Q: What does DFT (LDA) give for LaCuGa (space group P63/mmc)?
A: The cell volume per atom is 20.5 Å^3/atom.

Q: What does rev-vdW-DF2 give for Mg2In2O3Te2 (space group P-3m1)?
A: The heat of formation is -1.40 eV/atom.

Q: What does r2SCAN+D3(BJ) give for Sb4Te3 (space group R-3m, No. 166) (+2.4% [0001] uniaxial strain)?
A: The average transverse strain is -0.491 %.

Q: What does DFT-PBEsol give for ordered MgTe0.2Se0.8 (space group Immm, No. 71) (under biaxial strain of -1% in the (100) plane)?
A: The cell volume per atom is 21.0 Å^3/atom.

Task: estimate the DFT (LDA) result for FeNa3O4 (space group I4/mmm, No. 139) (remark: not the ground state; doubtful: it includes the strain energy of another functional's geometry).
Answer: heat of formation -1.49 eV/atom

Q: What does MS-B86bl give for TiVSi (space group P4/nmm)?
A: The cell volume per atom is 14.5 Å^3/atom.

Q: What does MACE-MPA-0 (machine-learned potential) give for Ba3CaRu2S9 (space group P-3m1)?
A: The bulk modulus B is 61 GPa.

Task: estimate the DFT-HSE06 result for BaAlAsPO8 (space group P3m1) (+3.6% shear strain between [1-100] and [0001]).
Answer: average DOS within approximately ±0.4 eV of the Fermi level 0.410 states/eV per atom, E_strain 0.264 meV per atom and shear stress σs 0.579 GPa

Q: What does DFT-PBEsol give for PtMnP (space group P4/nmm, No. 129)?
A: The heat of formation is -0.20 eV/atom.

Task: estimate the DFT-r2SCAN result for CoZnK2H6 (space group P-3m1, No. 164).
Answer: vt (polycrystal) 2.668 km/s and Debye temperature from elastic constants 376.7 K

Task: estimate the r2SCAN+SOC result for Al4TaC5 (space group I4/m).
Answer: cell volume per atom 10.0 Å^3/atom

Q: What does DFT (LDA) give for Ni2Pd5Si2Ge2 (space group P3m1, No. 156)?
A: The cell volume per atom is 14.2 Å^3/atom.

Q: What does DFT-PBEsol give for ZrCdSi2O7 (space group C2, No. 5)?
A: The cell volume per atom is 12.3 Å^3/atom.

Q: What does DFT-HSE06 give for ZnLi2SiTe4 (space group I-4, No. 82)?
A: The cell volume per atom is 29.3 Å^3/atom.

Q: What does LAK give for Al3PAs2 (space group P-3m1, No. 164)?
A: The computed energy gap is 0.00 eV.

Task: estimate the PET-OMAD-S (machine-learned potential) result for HfNbCSn (space group P-3m1, No. 164).
Answer: cell volume per atom 16.2 Å^3/atom